{"compound": "clean (110) facet of Mo", "system": "reaction MoO2(acac)2 → C10H13MoO6* + H* (by C-H scission; MoO2(acac)2 = bis(acetylacetonato)dioxomolybdenum) at a full inhibitor layer of aniline (bound by aniline → C6H6N* + ½ H2; 2.6 per nm²), 1.54 nm² surface unit cell", "method": "r2SCAN+rVV10", "remark": "not checked against measurements", "transition-state level, with the zero of energy at the separated reactants [eV]": 0.37, "ΔE‡ (from the adsorbed state) [eV]": 1.55, "TS energy on the inhibited surface relative to that on the uninhibited surface, each at its best site [eV]": 6.90}
{"compound": "Zn/Zr co-substituted wurtzite GaN with cation-site fractions of 4.17% Zn and 4.17% Zr", "system": "cell relaxed to zero stress, single Ga₄₄Zn₂Zr₂N₄₈ SQS, all units switched together via the layered hexagonal phase", "method": "PBEsol", "remark": "the same calculation in r2SCAN+rVV10 missed its lab check; real films switch at far lower fields", "intrinsic coercive field from the maximum slope of the switching path, forward [MV/cm]": 34.3, "backward-switching intrinsic Ec, from the steepest gradient of the energy–polarization path [MV/cm]": 33.6}
{"compound": "amorphous InGaZnO4 of low density (5.24 g/cm³)", "system": "H atom (neighbours In at 1.83 Å (which has 5 O), Zn at 2.01 Å (4 O); nearest O at 2.55 and 2.61 Å) at interstitial H (charge -1; as H on metal; nearest metals In at 1.8 Å, Zn at 2.0 Å, Zn at 2.4 Å, Zn at 2.5 Å and In at 3.2 Å)", "method": "HSE06 on r2SCAN geometries", "remark": "such values missed their lab check, which had only other elements; a learned potential made the glass; usually not the lowest form at this charge", "²H quadrupole coupling C_Q (eQV_zz/h) [MHz]": 0.038, "η (EFG)": 0.53}
{"compound": "hcp Ru(112̄0) capped with a thin melt-quenched RuO₂ layer", "system": "layer coverage 41 nm⁻², mean over 2 configurations, surface supercell area 80 Å²", "method": "PBEsol + Boltzmann transport", "remark": "the same calculation in r2SCAN missed its lab check; a learned potential made the layer", "diffusivity of surface scattering, 1 - p (0 if perfectly specular)": 0.764, "resistivity size-effect coefficient per surface, Δρ × t, thick-film limit, average over current directions [μΩ cm nm]": 5.91, "surface-scattering contribution to the resistivity–thickness product per surface, thick-film limit, current along [0001] [μΩ cm nm]": 3.42, "surface-scattering contribution to the resistivity–thickness product per surface, thick-film limit, current along [11̄00] [μΩ cm nm]": 8.41}
{"compound": "amorphous In-Ga-Zn oxide (In:Ga:Zn = 4:2:3)", "system": "O atom (bonded to 1 In, 1 Ga and 1 Zn; 2.67 Å from the defect) at interstitial H (charge -1; as H on metal; nearest metals Zn at 1.7 Å, Zn at 1.8 Å, In at 2.4 Å, In at 3.2 Å and Ga at 3.2 Å)", "method": "r2SCAN", "remark": "not checked against measurements; a learned potential made the glass; usually not the lowest form at this charge; includes a lasting rearrangement of the glass; without the cell's charged background, about 0.2 eV higher per unit of positive charge; with the core hole its sign may differ", "ΔEB(O 1s, initial state) with respect to the pristine-film O average [eV]": 0.01, "change in the atom's initial-state O 1s binding energy on introducing the defect [eV]": -0.14}
{"compound": "intermetallic Li₂MgIn", "space_group": "Fm3̄m, No. 225", "system": "geometry optimized at the r²SCAN level", "method": "r2SCAN + Boltzmann transport with a constant mean free path", "remark": "this method missed its lab check", "initial slope dρ_H/dB of the ordinary Hall resistivity at 295 K (negative if electron-like) [×10⁻¹⁰ m³/C]": 1.18}
{"compound": "conversion of surface-bound WBr₅ and BH₂ into surface-bound WBr₄ and BH₂Br on W(110)", "method": "rev-vdW-DF2", "remark": "this method missed its lab check; only an estimate, as no saddle converged", "E_act vs. separately adsorbed reactants [eV]": 0.20}
{"compound": "alpha-quartz GeO2", "space_group": "P3121", "system": "vacancy of Ge, charge -1, spin 1/2, about C1 symmetry, nucleus: Ge with 4 O at 1.73 to 1.74 Å, 4.42 Å from the atom with the most spin", "method": "HSE06", "remark": "this charge is never the stable one; the sign means little, as η is near 1", "⁷³Ge quadrupolar coupling constant [MHz]": 8.01, "quadrupole asymmetry parameter": 0.99}
{"compound": "aqueous cleavage of the Si-O bond of SiF2-O in the ring SiF2O(SiH2O)3 (a cluster model of SiO2) by HF with H3O⁺", "system": "associative mechanism, 3 additional explicit waters, preformed etchant complex at 1 mol/L", "method": "ωB97M-V/C-PCM//B3LYP-D4", "remark": "this method missed its lab check", "effective activation Gibbs energy at 25 °C (maximum rise above the lowest preceding minimum, reactants included) [kJ mol⁻¹]": 74.4, "per-bond log10 TST rate (rate in s⁻¹) for 1 M preassociated etchant at T = 25 °C": -0.2}
{"compound": "dissociative electron attachment to gas-phase SbBr₂(NH₂) producing SbBr₂⁻ and NH₂", "method": "B2GP-PLYP-D3(BJ)//ωB97X-D3(BJ)", "remark": "not checked against measurements; a ground state's spin is unsure", "thermochemical threshold at 0 K [eV]": 0.80}
{"compound": "Al(C₂H₅)₂I adsorbed on the (110) facet of Al₃Ti with Al as the terminating layer", "method": "detailed balance with unit sticking on r2SCAN+rVV10//rev-vdW-DF2", "remark": "the same calculation in rev-vdW-DF2 missed its lab check on binding energies; some starts fell apart, so it may be short-lived", "log10 k_des (s⁻¹) at 200 °C": 3.3, "log10 k_des (s⁻¹) at 300 °C": 5.9, "log10 k_des (s⁻¹) at 400 °C": 7.6}
{"compound": "amorphous mixed oxide of indium, gallium and zinc in the atomic proportions 1:2:1", "system": "Zn atom (neighbours O at 1.91, 1.97, 2.05 and 2.12 Å; nearest metal In at 3.04 Å; 2.04 Å from the defect) at an O vacancy (charge +1; the missing O was bonded to 2 Ga and 1 Zn; nearest metals Ga at 1.7 Å, Zn at 2.0 Å, Ga at 2.6 Å, Zn at 3.4 Å and Ga at 3.5 Å)", "method": "r2SCAN", "remark": "not checked against measurements; a learned potential made the glass; the isotropic part lacks core polarization; this form is never the stable one in HSE06", "Fermi contact term a_iso for ⁶⁷Zn [MHz]": 7.5, "smallest-magnitude principal value of the ⁶⁷Zn hyperfine tensor [MHz]": 3.4, "intermediate-magnitude ⁶⁷Zn A-tensor principal component [MHz]": 7.2, "largest-magnitude principal component of the zinc-67 hyperfine interaction [MHz]": 11.9}
{"compound": "the reaction Al(C2H5)I2* → AlI2* + C2H5* on Al-terminated γ-TiAl(110)", "method": "optB88-vdW//rev-vdW-DF2", "remark": "the same calculation in rev-vdW-DF2 missed its lab check; the saddle has no imaginary mode on a rigid slab", "forward activation barrier from the adsorbed reactant [eV]": 0.26, "apparent activation energy relative to the gas-phase reactant [eV]": -1.71}
{"compound": "gaseous GaCl2(OSiH3)⁺", "system": "doublet, cation of: dichloro(siloxo)gallium", "method": "ωB97X-D3(BJ)", "zero-point energy [eV]": 0.838, "harmonic wavenumber of the lowest-frequency vibration [cm⁻¹]": 72, "highest harmonic vibrational frequency [cm⁻¹]": 2346}
{"compound": "BN", "space_group": "F-43m", "system": "interstitial H, charge 0, spin 1/2, about C3v symmetry, nucleus: N with 1 H at 1.05 Å and 3 B at 1.52 Å, 2.36 Å from the atom with the most spin", "method": "DD-PBE0 on HSE06 geometries", "¹⁴N isotropic hyperfine coupling constant [MHz]": 57.8, "¹⁴N anisotropic hyperfine constant b (A∥ = a + 2b) [MHz]": 10.6, "¹⁴N nuclear quadrupole coupling constant [MHz]": 0.24, "Voronoi spin population of the atom [electrons]": 0.161}
{"compound": "SiOCH-like methylated a-SiO₂ (2.8 Si-CH₃/nm², 1.4 OH/nm²) after MoOF₄ has reacted with surface O-H to give surface O-MoOF₃ and release HF", "system": "reaction MoOF3* + H2 → MoHOF2* + HF, at a gas pressure of 10 Pa, in a 1.45 nm² simulation cell", "method": "transition-state theory on r2SCAN+rVV10", "remark": "not checked against measurements; one patch of a glass that a learned potential made; the reference surface relaxed to a lower form; the slab may have a lower form", "activation energy of the reaction from the adsorbed state, from the local Arrhenius slope at 250 °C [eV]": 1.49, "base-10 logarithm of the Arrhenius A factor for reaction from the adsorbed precursor state in s⁻¹ at 250 °C": 11.3, "log10 of the rate constant from the adsorbed state in s⁻¹ at 250 °C": -3.1, "log10 of the reverse rate constant in s⁻¹ at 250 °C": 6.0, "Ea for desorption of the gaseous product (Arrhenius, 250 °C) [eV]": 0.59, "log10 of the product desorption prefactor in s⁻¹ (250 °C)": 15.7}
{"compound": "monoclinic HfO₂", "space_group": "P2₁/c, No. 14", "system": "point defect S_O, substitutional on Wyckoff letter e (multiplicity 4), CN(Hf) = 3, CN(O) = 1, overall mean neighbour distance 2.19 Å", "method": "r2SCAN with HSE06 band edges", "remark": "such peaks were too low in GaN", "emission peak energy for radiative electron capture in charge state +2 [eV]": 1.21}
{"compound": "gaseous AlEtCl", "system": "name: chloro(ethyl)aluminium", "method": "ωB97M-V//ωB97X-D3(BJ)", "proportion of Al 3s character in the extra electron's orbital in the optimised anion structure [%]": 37, "proportion of Al 3p character in the extra electron's orbital in the optimised anion structure [%]": 29, "proportion of C 2p character in the extra electron's orbital in the optimised anion structure [%]": 14, "proportion of Cl 3p character in the extra electron's orbital in the optimised anion structure [%]": 6, "excess-electron MO fraction outside the free atoms' occupied AO shells (optimized anion) [%]": 7, "RMS radius of the excess-electron orbital in the relaxed anion [Å]": 2.1}
{"compound": "dissociation of TaO₂H⁻ into TaO₂ and H⁻ in the gas phase", "method": "ωB97M-V//ωB97X-D3(BJ)", "remark": "not checked against measurements", "dissociation energy (T = 0 K) [eV]": 4.56}
{"compound": "V_O near the a-Al₂O₃/bixbyite-In₂O₃(001) interface", "system": "mixed Al/In coordination (2 Al, 2 In), 0.1 Å inside a-Al₂O₃ from interface 1", "method": "HSE06", "remark": "one site in one model; shallow levels aren't counted; a nearby site is lower; a lower state of another sort isn't counted; a lower structure may be missing", "stable charge state across the band gap of bixbyite In₂O₃ [e]": 2}
{"compound": "gas-phase reaction HfCpCl3 + Si(NH2)3 → HfCpCl2 + SiCl(NH2)3", "system": "second reactant: a molecular model of a K centre, which is a threefold Si with an unpaired electron; surface modeled: silicon nitride", "method": "ωB97M-V//ωB97X-D3(BJ)", "remark": "not checked against measurements; another of the model's groups binds in the highest saddle, which may lie too low; a far lower saddle may exist; strong spin-orbit coupling is left out", "enthalpy of the doublet transition state relative to the separated reactants at 298 K [kJ mol⁻¹]": -18.3}
{"compound": "amorphous mixed oxide of indium, gallium and zinc in the atomic proportions 1:1:4", "system": "O atom (neighbours Ga at 1.90 Å (which has 4 O), Zn at 1.94 Å (4 O), Zn at 1.98 Å (3 O), Zn at 2.06 Å (4 O); 3.45 Å from the defect) at an O vacancy (charge 0; the missing O was bonded to 4 Zn; nearest metals Zn at 1.5 Å, Zn at 1.8 Å, Zn at 1.9 Å, Zn at 2.8 Å and Zn at 3.3 Å), 1 eV smearing, energy calibration from the experimental ZnO peak position", "method": "r2SCAN with a full core hole", "remark": "such values missed their lab check; a learned potential made the glass", "photon energy at which the O K-edge absorption cross section first reaches 0.25 Mb [eV]": 532.37, "E_centroid (O K-edge XAS, 528–548 eV) [eV]": 538.65, "energy of the 1st of 2 peaks in the oxygen K-edge X-ray absorption spectrum [eV]": 537.3, "position of the 2nd of 2 oxygen K-edge absorption peaks [eV]": 543.1}
{"compound": "Ru(CH₂CHCHCH₂) + O → Ru(CH₂CHCHCH) + OH reaction with all species adsorbed on Ru(101̄1)", "method": "rev-vdW-DF2", "remark": "this method puts whole depositions too far uphill", "reaction energy relative to isolated adsorbed species, without coadsorbate interactions [eV]": 0.22}
{"compound": "a-InZnO (In:Zn = 5:1)", "system": "In atom (bonded to 6 O; 2.56 Å from the defect) at an O vacancy holding two H (charge +2; as one H on metal and a hydroxyl; the missing O was bonded to 3 In; nearest metals In at 2.1 Å, In at 2.1 Å, In at 2.3 Å, In at 3.4 Å and In at 3.6 Å)", "method": "HSE06 on r2SCAN geometries", "remark": "such values missed their lab check, which had only other elements; a learned potential made the glass; includes a lasting rearrangement of the glass", "indium-115 quadrupolar coupling C_Q [MHz]": -117}
{"compound": "gas-phase dissociation WO2(NMe2)2⁺ → WO2(NMe2)⁺ + NMe2", "method": "ωB97M-V//ωB97X-D3(BJ)", "remark": "not checked against measurements", "dissociation energy (T = 0 K) [eV]": 3.81}
{"compound": "amorphous mixed oxide of indium, gallium and zinc in the atomic proportions 1:1:2", "system": "In atom (neighbours O at 2.13, 2.17, 2.20, 2.33, 2.39, 2.46 and 2.57 Å; nearest metal Ga at 3.19 Å; 4.17 Å from the defect) at an O vacancy (charge +1; the missing O was bonded to 1 In, 1 Ga and 1 Zn; nearest metals Ga at 1.6 Å, In at 2.0 Å, Zn at 2.4 Å, Zn at 3.2 Å and Zn at 3.3 Å)", "method": "HSE06 on r2SCAN geometries", "remark": "not checked against measurements; a learned potential made the glass; this method's Ga and In couplings were 30 to 70% too small in two measured radicals; the isotropic part lacks core polarization; this form is never the stable one in HSE06", "a_iso(¹¹⁵In) [MHz]": 93.0, "A_min(¹¹⁵In) (hyperfine principal value of smallest magnitude) [MHz]": 92.0, "principal value of A(¹¹⁵In) with the second-largest magnitude [MHz]": 92.0, "principal ¹¹⁵In hyperfine coupling constant of greatest magnitude [MHz]": 95.0}
{"compound": "theta-Al2O3", "space_group": "C2/m", "system": "F on O's site, charge 0, spin 1/2, on the O site with 3 Al at a mean 1.79 Å, about Cs symmetry, nucleus: F with 3 Al at 1.81 to 1.98 Å, part of the defect, 1.97 Å from the atom with the most spin", "method": "HSE06", "remark": "this charge is never the stable one; in a test radical the isotropic part was over 25% off the all-electron value", "a_iso(¹⁹F) [MHz]": 1728, "¹⁹F axial hyperfine parameter (A∥ − a_iso)/2 [MHz]": 114}
{"compound": "HfCo2Si2", "space_group": "I4/mmm", "method": "HSE06", "remark": "not checked against measurements; this method has a lower state, which isn't used", "AFS (sum of spin-up and spin-down) [Å⁻²]": 22.4, "⟨vF⟩ [×10⁵ m/s]": 6.82, "DOS at EF [states/(eV atom)]": 0.285}
{"compound": "a-GaZnO (Ga:Zn = 1:1)", "system": "Ga atom (bonded to 4 O; 4.00 Å from the defect) at an O vacancy (charge 0; the missing O was bonded to 1 Ga and 3 Zn; nearest metals Zn at 1.5 Å, Ga at 1.7 Å, Zn at 1.8 Å, Zn at 2.5 Å and Ga at 3.3 Å)", "method": "HSE06 on r2SCAN geometries", "remark": "such values missed their lab check; a learned potential made the glass; the sign means little, as η is near 1", "NQCC C_Q for Ga-71 [MHz]": -4.1}
{"compound": "TiO₂ anatase", "system": "film with +2% equibiaxial strain in the (001) plane, I41/amd symmetry, undistorted anatase axes ordered a ≤ b", "method": "PBEsol", "remark": "not checked against measurements", "lattice constant a [Å]": 3.845, "unit cell parameter b [Å]": 3.845, "cell parameter along the c axis [Å]": 9.288, "formula-unit volume [Å³]": 34.33}
{"compound": "zinc oxide ZnO", "system": "Mg_Zn–v_Zn, charge 0, spin 1, about C1 symmetry, nucleus: Zn with 4 O at 1.94 to 2.01 Å, 5.31 Å from the atom with the most spin", "method": "PBEsol on HSE06 geometries", "⁶⁷Zn quadrupolar coupling constant CQ [MHz]": 12.4, "Voronoi spin population of the atom [electrons]": 0.015}
{"compound": "isolated neutral Nb–Xe atom pair", "system": "lowest electronic state found, head-on collision, vs. center-of-mass energy", "method": "scalar-relativistic MP2", "remark": "not checked against measurements", "classical turning point at 1 eV [Å]": 2.366, "classical turning point at 3 eV [Å]": 2.152, "classical turning point at 10 eV [Å]": 1.874, "classical turning point at 30 eV [Å]": 1.590, "classical turning point at 100 eV [Å]": 1.268, "classical turning point at 300 eV [Å]": 0.979}